{"formula": "T′-La2PdO4", "sg": "I4/mmm", "case": "on the lattice of La2CuO4", "xc": "GGA-PBEsol", "DOS near EF (about ±0.2 eV) [states/eV per atom]": 0.450}